Calculated properties

HSE06 predicts that Y_Si in diamond cubic Si (charge 0, spin 1/2, about C1 symmetry, nucleus: Si with 4 Si at 2.35 to 2.36 Å, 5.33 Å from the atom with the most spin) (remark: sensitive to the k-mesh) has a local spin population from Voronoi analysis of 0.028 electrons, a l = 0 projected spin population in the atom's PAW sphere of 0.003 electrons and a l = 1 component of the spin population in the atom's PAW sphere of 0.011 electrons.

PBEsol on HSE06 geometries gives the V_Si-H_i complex in Si2N2O in Cmc21, orthorhombic (charge -2, spin 1/2, about C1 symmetry, nucleus: Si with 3 N at 1.63 to 1.77 Å and 1 O at 1.67 Å, 4.58 Å from the atom with the most spin) a local spin population from Voronoi analysis of 0.006 electrons.